Simulation summary

Formula  Symmetry  Functional  Remark  Density [g/cm³]  experiment
Nb₃Ge  No. 82  DFT (r2SCAN)  -  8.33  Nb3Ge (β-W type, Pm-3n): density = 8.47 g/cm³ (X-ray density)
HfMg₂Sc₄  No. 65  DFT (r2SCAN)  -  3.97  -
MnEuSbF  No. 129  DFT (r2SCAN)  -  6.75  -
BiAu₇Ba₂  No. 115  DFT (r2SCAN)  -  12.2  -
MnBaSe₃  No. 194  r2SCAN+rVV10  elastically unstable  5.70  -
Os₃Pu₅  No. 140  DFT (r2SCAN)  -  17  density = 17.48 g/cm³ (W5Si3 type, X-ray density)
C₁₄H₁₄AgN₅O₃  No. 13  r2SCAN+rVV10  elastically unstable  1.87  -
Sb2OF8  C2/m  r2SCAN+rVV10  elastically unstable  3.94  -
Bi₂AgYS₅  No. 36  r2SCAN+rVV10  -  5.86  -
TiPdSr₂O₆  No. 14  DFT (r2SCAN)  -  5.90  -
CsAl(SO4)2  P-3m1  DFT (r2SCAN)  -  3.15  -
V₂BaO₆  No. 21  DFT (r2SCAN)  -  3.92  -
Nb₂Sn₂O₇  No. 12  DFT (r2SCAN)  -  5.66  -
CrVWO6  P-31c  r2SCAN+U  -  6.74  -
Ni₂TbSb₂  No. 129  DFT (r2SCAN)  -  9.01  -
Y2Ni4GaSn3  P-4m2  DFT (r2SCAN)  -  7.61  -
InSnBF₆  No. 5  r2SCAN+rVV10  -  3.42  -
Mo₄InSe₈  No. 216  DFT (r2SCAN)  -  6.69  -
Sn₂Rh₃Sc  No. 164  DFT (r2SCAN)  elastically unstable  9.79  -
Na₂ThP₂O₈  No. 15  DFT (r2SCAN)  elastically unstable  4.79  -
Al₂Ir₂NiCrTi₂  No. 115  DFT (r2SCAN)  -  9.75  -
HfCaGeO₅  No. 15  DFT (r2SCAN)  -  5.81  -
LaPtAuSn2  P21/m  DFT (r2SCAN)  -  10.9  -
Sn₃Pd₄La₂Ge  No. 115  DFT (r2SCAN)  -  8.53  -
CoCr(BO3)2  R-3  r2SCAN+U  -  4.57  -
Ba2GaSbS5  Cmc21  r2SCAN+rVV10  -  4.44  -
Ag7Te2Se2  Cm  DFT (r2SCAN)  -  7.31  -
Rb₃IO₅  No. 63  DFT (r2SCAN)  elastically unstable  4.40  -
B2 PtTi  -  DFT (r2SCAN)  elastically unstable  12.8  -
Ga₃AuAg₄Sr₂  No. 115  DFT (r2SCAN)  -  7.58  -
ScNb  P21/m  DFT (r2SCAN)  -  5.54  -
UOS  No. 129  DFT (r2SCAN)  -  9.52  density = 9.6 g/cm³ (X-ray)